C15 TiCr₂, Be at the Cr position (Be(Cr)), 1 of 16 replaced | PET-OMat-S (machine-learned potential) | substitution energy: 0.45 eV
GeSeTe in P3m1, sheet, 2 layers | HSE06+D3(BJ) | calculated E_gap: 0.00 eV
monoclinic LiH₄AsCO₃ in P2₁/c | MACE-MPA-0+D3(BJ) (machine-learned potential) | E_f: -1.08 eV/atom
Ca2Mg10AlGa3 in C2 | HSE | E_f: -0.16 eV/atom